DFT results

Within DFT (r2SCAN), the (010) facet of strontium indium aluminum sulfide (Sr2InAlS5) (Cmc2_1) (outermost layer half a layer of S, subsurface S) is found to have a surface energy γ of 0.54 J/m².
As2SeS2 (101) (P2_1/c) (outermost layer AsSeS, subsurface As2S2) was studied in r2SCAN+rVV10, where its surface energy γ equals 0.34 J/m².
The (100) facet of Sr-Ca-Zn-In compound SrCaZnIn (F-43m) (outermost layer half a layer of SrCa, subsurface ZnIn) was studied in DFT (r2SCAN), where its surface energy γ equals 0.90 J/m².
Within DFT (r2SCAN), the (100) facet of Gd-Co-Ni compound Gd3CoNi (C2/m) (outermost layer Ni, subsurface Gd) is found to have a surface energy γ of 1.23 J/m².